DFT results

| compound | space group | case | functional | site-averaged isomer shift δIS (CaSnO3 or SnO2 reference) [mm/s] |
|---|---|---|---|---|
| RhSn4 | P3121 | 119Sn Mössbauer spectrum | DFT-r2SCAN | 2.30 |